freestanding (101)-oriented ZrO$_2$ thin film 8 cation layers thick, cut from the ferroelectric orthorhombic Pca2_1 phase, P ∥ c, both faces N-substituted with 1 × (2 N for 3 O) each per 37 Å² cell, faces named by the as-cut polarization; one-shot HSE06 on r2SCAN+rVV10 orbitals and geometries (remark: not checked against measurements; the film left that phase as it relaxed, and what it became depends on the search; the bare film is only metastable); reaction energy per 3 O replaced by 2 N in the bare film, consuming NH$_3$ and releasing H$_2$O (negative if favorable) 3.459 eV
vacuum-separated Hf$_{0.5}$Zr$_{0.5}$O$_2$ (110) slab containing 6 cation planes and constructed from the tetragonal structure (space group P42/nmc), indexed using lattice parameters 3.6, 3.6 and 5.2 Å, Hf planes alternating with Zr planes, 1 additional peroxidic O per 26 Å² on each of the two surfaces; r2SCAN+rVV10 (remark: not checked against measurements; the bare film is only metastable; it may have no barrier to the lower form; only metastable); ΔE per O added as peroxide (from bare film + O$_2$, ΔE < 0 favourable) -0.253 eV; ionization potential change ΔI compared with the bare slab (bulk valence band top to vacuum level, both faces averaged) -0.21 eV
a free-standing (101) film of 8 cation layers cut from polar orthorhombic (Pca21) HfO2, polar axis c, at -1.5% biaxial strain, with 1 × (OH⁻ added on the positive face and H⁺ added on the negative face) per 35 Å² cell; one-shot HSE06 on r2SCAN+rVV10 orbitals and geometries (remark: not checked against measurements; the bare film is only metastable); ΔE$_{rxn}$ per pair of charges added to the faces (clean-slab reference, H$_2$O consumed, exothermic if negative) -3.424 eV